Formula  Space group  Theory  Result
tetragonal ZnLiRbSe$_{2}$  I-4m2  PET-OMAD-S+D3(BJ) (machine-learned potential)  lowest optical phonon at the zone centre (negative if imaginary) 79.62 cm⁻¹; mean lattice thermal conductivity at 300 K 3.081 W/(m K); lattice thermal conductivity across the c axis at 300 K 3.747 W/(m K); lattice thermal conductivity along the c axis at 300 K 1.749 W/(m K); mean lattice thermal conductivity at 300 K with a single isotope of each element 3.162 W/(m K)
cubic AuSc$_{5}$S$_{8}$  F-43m  DFT (PBEsol)  lowest optical phonon at the zone centre (negative if imaginary) 60.99 cm⁻¹; birefringence (extraordinary less ordinary index) 0.000
SrCuGe3  I4mm  MACE-MPA-0 (machine-learned potential)  lowest optical phonon at the zone centre (negative if imaginary) 73.34 cm⁻¹
orthorhombic MnNb$_{2}$Hf  Immm  hybrid DFT (HSE06)  lowest optical phonon at the zone centre (negative if imaginary) 116.2 cm⁻¹